Calculated properties

Formula & Symmetry & Case & Method & Result \\
\hline
NaCoGeO$_4$ & P2$_1$/m & - & r2SCAN & mean atomic volume 11.1 Å³/atom \\
NaCdBS$_3$ & Cc & (010) surface & r2SCAN & surface formation energy 0.51 J/m2 \\
MoBO4 & I41/amd & - & r2SCAN+U, at 300 K with vibrations & r2SCAN+U volume at 300 K including vibrational effects 8.94 Å³/atom \\
HfTa$_{11}$C$_6$ & P31m & - & r2SCAN & rigidity modulus 156 GPa; E-modulus 391 GPa \\
Sc$_7$O$_2$N$_5$ & P$\bar{1}$ & - & r2SCAN, for the best-conducting or the mean polarisation & energy ħω_pl of the lowest plasma resonance (highest-conductivity or mean polarisation) 2.00 eV \\
Zr$_4$InB$_7$ & P$\bar{3}$m1 & - & PBEsol & magnetic moment per atom 0.00 Bohr magnetons per atom \\
GaTeBr & Pmn2$_1$ & - & HSE06+D3 & magnetic moment per atom 0.00 Bohr magnetons per atom \\
Fe$_2$Ga$_5$Ge & P$\bar{1}$ & - & r2SCAN & mean atomic volume 16.9 Å³/atom \\
In$_2$Sb(PF$_6$)$_2$Cl$_3$ & P1 & gap: G0W0 & derived from HSE06, and from the Bethe-Salpeter equation (on r2SCAN's bands, from G0W0's gap), with any spin-orbit correction & excitation energy of the lowest optically active exciton, including any spin-orbit correction 5.44 eV \\
BaSrHgSn & F$\bar{4}$3m & (111) surface & r2SCAN & surface formation energy 0.49 J/m2 \\
Zr5Mo & C2/m & - & r2SCAN & rigidity modulus 42 GPa; E-modulus 110 GPa \\
LiV3B8 & P6/mmm & spin-orbit: if heavy & r2SCAN & logarithmic moment ω$_{log}$ of the Eliashberg spectral function at the r2SCAN level, after any spin-orbit correction 44.5 meV; λ⟨ω²⟩ (r2SCAN, with any SOC correction) 903 meV² \\